intermetallic ScNi5 (P6/mmm, #191)
functional: DFT-r2SCAN
remark: doubtful: it includes the strain energy of another functional's geometry
E_f: -0.26 eV per atom

Mg3O2S (P-3m1, #164)
functional: WC
E_f: -2.20 eV per atom

tungsten iron boride WFe2B4 (Immm, #71)
functional: DFT-PBE
remark: doubtful: it includes the strain energy of another functional's geometry
E_f: -0.33 eV per atom

intermetallic Fe3Co2Pd (P-3m1, #164)
functional: DFT-r2SCAN
E_f: -0.09 eV per atom